Simulation summary

Compound & Space group & Case & Functional & Remark & Result \\
\hline
InGaZnO$_4$ (space group R3m) with 6.25% Ta substitution on the Ga sublattice (7.7×10²⁰ cm⁻³) & - & layered Ga/Zn ordering, periodically repeated neutral impurities, r2SCAN lattice of the pure host crystal, spin-orbit coupling not included & TASK on r²SCAN geometries & not checked against measurements & Fermi level above the conduction band edge 1.295 eV \\
a-SiO$_2$ slab with 4.1 surface OH per nm² & - & reaction O-H* + Ru(EtCp)(NC4H4) → O-Ru(NC4H4)* + EtCpH (Ru(EtCp)(NC4H4) = (ethylcyclopentadienyl)(pyrrolyl)ruthenium), surface cell area 1.45 nm², p = 10 Pa & transition-state theory on rev-vdW-DF2//r²SCAN+rVV10 & this method missed its lab check on sticking probabilities; a lower path may exist; an upper limit; one patch of a glass that a learned potential made; the adsorbed and transition states count from slightly different forms of the surface; the product can fall back, so it assumes a further step that takes 1 s; the reference surface relaxed to a lower form; the slab has a lower form; with estimated vibrations & log10 of the net rate per site in s⁻¹, ignoring competing reactions (150 °C) -18.2; log10 of the net rate per site in s⁻¹, ignoring competing reactions (250 °C) -14.3; log10 of the net rate per site in s⁻¹, ignoring competing reactions (350 °C) -11.6; log10 of the net rate per site in s⁻¹, ignoring competing reactions (450 °C) -9.7 \\
iridium monosilicide & Pnma & suspended (001)-oriented film, 0.63 nm in thickness,, [010] transport at 300 K, 8 atomic layers, two Si-terminated surfaces with an as-cut outer Si–Ir interlayer distance of 0.89 Å & PBEsol + non-self-consistent spin-orbit coupling on rescaled r²SCAN geometries & not checked against measurements; very sensitive to the Fermi level & ballistic conductance per width 3.22 G₀/nm; ballistic conductance per cross-sectional area 0.398 ×10¹⁵ S/m²; ratio to the bulk's ballistic conductance per area 0.586; ratio to the bulk's conductivity (at the same constant relaxation time) 0.408 \\
koutekite (Cu$_5$As$_2$) & - & at the r2SCAN equilibrium geometry, lattice constants ordered c < a < b & HSE & - & mean Fermi velocity 7.77 ×10⁵ m/s \\
wurtzite zinc monoxide & P6$_3$mc & F–vacancy defect pair (FO–VZn), charge +1, spin 1, about Cs symmetry, nucleus: Zn with 4 O at 1.94 to 2.01 Å, 2.01 Å from the atom with the most spin, mean of 2 alike, the higher in isotropic coupling's size of 2 such & DD-PBE0 on HSE06 geometries & - & quadrupole coupling eQVzz/h of ⁶⁷Zn 17.1 MHz; net spin on the atom (in its Voronoi cell) 0.006 electrons \\
non-crystalline InGaZnO$_4$ formed by cooling at 3 kelvin per picosecond & - & Ga atom (bonded to 5 O at 1.91 to 1.98 Å), undefected host, quenched structure no. 4 & r²SCAN with semicore states & such values missed their lab check; a learned potential made the glass; the sign means little, as η is near 1 & quadrupole coupling C_Q of ⁷¹Ga 11.3 MHz \\
Hf in place of one Ru atom 4.6 Å below the Ru(10-10) surface & - & - & rev-vdW-DF2 & this method missed its lab check on pure metals & substitution energy (Hf taken from solid Hf, Ru returned to solid Ru) -0.72 eV \\
a-HfO$_2$ slab with 6.7 surface OH per nm² & - & reaction SiMe2(nBu)(NMe2) → SiMe2(nBu)* + NMe2* (SiMe2(nBu)(NMe2) = butyl(dimethylamino)dimethylsilane), cell footprint 1.19 nm² & HSE06-D3(BJ)//r²SCAN+rVV10 & r2SCAN+rVV10 missed its lab check on barriers; a lower path may exist; crowded by its periodic images; one patch of a glass that a learned potential made & activation barrier (from the adsorbed state) 1.76 eV \\
pseudomorphic W on single-layer WS$_2$ & - & - & r²SCAN+rVV10 & this method missed its lab check on wetting & energy per atom to add monolayer 1 from the unstrained bulk metal (negative if it wets) 3.70 eV; energy per atom to add monolayer 2 from the unstrained bulk metal -0.29 eV; energy per atom to add monolayer 3 from the unstrained bulk metal 1.16 eV; change in surface energy from the first monolayer, against the bulk metal 6.81 J/m²; binding energy per atom of the first monolayer against free atoms (positive if bound) 4.65 eV \\
elemental silicon-I & - & substitutional Au (AuSi), q = 0, S = 1/2, approximately C1 symmetry & PBEsol on HSE06 geometries & not the lowest state that a search found; the ground state is unsure & net spin on all the Au atoms 0.14 electrons; net spin on all the Si atoms 0.86 electrons \\
gas-phase reaction GeCl3(NSi2H6) → GeCl3 + NSi2H6 & - & NSi2H6: disilylamido & a collision-limit estimate on r²SCAN-D4//PBE0-D3(BJ) & not checked against measurements & log10 of an upper bound on the high-pressure rate constant in s⁻¹ (200 °C) -17.3; log10 of an upper bound on the high-pressure rate constant in s⁻¹ (300 °C) -10.8; log10 of an upper bound on the high-pressure rate constant in s⁻¹ (400 °C) -6.2 \\
carbon & Fd-3m & interstitial N atom (N$_{\mathrm{i}}$), charge 0, spin 1/2, about C2v symmetry, nucleus: N with 3 C at 1.27 to 1.38 Å, part of the defect, 1.27 Å from the atom with the most spin & DD-PBE0 on HSE06 geometries & - & isotropic ¹⁴N hyperfine coupling a -9.36 MHz; axial ¹⁴N hyperfine coupling b (A∥ = a + 2b) 0.75 MHz; quadrupole coupling eQVzz/h of ¹⁴N -7.19 MHz; net spin on the atom (in its Voronoi cell) 0.009 electrons \\
Ir(111) with one fcc-bound O atom per four top-layer Ir atoms (2×2 periodicity) & - & Si atom (bonded to 3 Cl and Si; one of 2 alike) of intact adsorbed Si2Cl6, adsorbed at a surface density of 0.98 × 10¹⁴ per cm² & r²SCAN+rVV10 & at best metastable, as a reacted form is lower & shortest bond length Si-Cl 2.03 Å; longest bond length Si-Cl 2.04 Å; bond length Si-Si 2.37 Å; height above the adsorbate-free surface's top heavy atom 3.0 Å \\
amorphous 3:1:1 indium-gallium-zinc oxide & - & In atom (bonded to 5 O at 2.11 to 2.27 Å), undefected host, quenched structure no. 1 & LAK on r²SCAN geometries & such values missed their lab check, which had only other elements; a learned potential made the glass & quadrupole coupling C_Q of ¹¹⁵In -106 MHz \\
amorphous 2:1:1 indium-gallium-zinc oxide & - & O atom (bonded to 2 In and 1 Zn; 2.87 Å from the defect) at interstitial H (charge +1; as a hydroxyl; nearest metals Zn at 2.5 Å, Ga at 2.5 Å, In at 2.6 Å, Ga at 2.7 Å and In at 2.8 Å) & LAK on r²SCAN geometries & such values missed their lab check; a learned potential made the glass & quadrupole coupling C_Q of ¹⁷O 4.84 MHz \\
a 5-atom Ag cluster on bare α-Al2O3(0001) & - & lowest flat-lying form & r²SCAN+rVV10 & the flat form isn't level & shortest Ag-Ag distance within the cluster 2.70 Å; shortest distance to a surface O atom 2.40 Å; net Bader charge on the cluster 0.06 e; net Hirshfeld spin moment on the cluster 0.5 μB; adhesion energy against the free cluster frozen in this shape (positive if bound) 3.64 eV \\